At the r2SCAN level, a (310)-oriented surface of titanium gallium carbide (Ti8GaC4) (#87) (Ti termination above Ti) shows an outer atoms move out from slab middle (Ti) of 0.01 Å.
According to r2SCAN, a (010)-oriented surface of copper indium sulfide (CuInS2) (#33) (S termination above CuIn) has an outer atoms move out from slab middle (S) of -0.01 Å.
According to r²SCAN+rVV10, AsTe(111) (#225) (a half layer of Te termination above As) has an outer atoms move out from slab middle (Te) of -0.27 Å.
At the r2SCAN level, a (10-11)-oriented surface of Y2Mg17 intermetallic (#166) (a half layer of Mg termination above 2 Mg, Y, 2 Mg, Mg and Mg) shows an outer atoms move out from slab middle (Mg) of -0.04 Å.
According to r2SCAN, a (101)-oriented surface of strontium zinc oxide (Sr2ZnO3) (#62) (Sr termination above 2 O and Sr) has an outer atoms move out from slab middle (Sr) of -0.30 Å.
At the r2SCAN level, Sr2Cu(BO3)2(10-1) (#14) (O (out of BO) termination above Sr, B (out of BO) and O) shows an outer atoms move out from slab middle (O) of -0.69 Å.
At the r2SCAN level, K2In2B2P4O16(OH)2(011) (#2) (O termination above K) shows an outer atoms move out from slab middle (O) of -0.08 Å.
At the r2SCAN level, a (100)-oriented surface of Ca2NiZn intermetallic (#11) (Zn termination above Ca) shows an outer atoms move out from slab middle (Zn) of -0.09 Å.
According to r2SCAN, a (10-14)-oriented surface of calcium lanthanum zirconium oxide (CaLa2ZrO6) (#148) (2 O termination above LaO) has an outer atoms move out from slab middle (O) of -0.35 Å.
According to r2SCAN, the (101) surface of FeNiRh4Al2 (P4/mmm) (ending in half a plane of FeNi over 2 Rh) has an outer atoms move out from slab middle (Ni) of -0.16 Å and an outer atoms move out from slab middle (Fe) of -0.16 Å.
According to r2SCAN, the (110) surface of Rh (Fm-3m) (ending in half a plane of Rh over Rh) has an outer atoms move out from slab middle (Rh) of -0.17 Å.
At the r2SCAN level, a (102)-oriented surface of barium neodymium cobalt sulfide (BaNd2CoS5) (#140) (Nd termination above S) shows an outer atoms move out from slab middle (Nd) of -0.38 Å.
At the r2SCAN level, Nb4B3C2(010) (#63) (NbC termination above NbC and Nb) shows an outer atoms move out from slab middle (C) of -0.01 Å and an outer atoms move out from slab middle (Nb) of -0.11 Å.
According to r2SCAN, orthorhombic SrH2(001) (H termination above Sr) has an outer atoms move out from slab middle (H) of -0.22 Å.
According to r2SCAN, a (100)-oriented surface of Zr3Cu intermetallic (#123) (a half layer of Zr termination above ZrCu) has an outer atoms move out from slab middle (Zr) of -0.22 Å.
According to r2SCAN, a (101)-oriented surface of copper aluminum selenide (Cu3AlSe4) (#121) (a half layer of Cu termination above Se, Cu, Se and Al) has an outer atoms move out from slab middle (Cu) of -2.26 Å.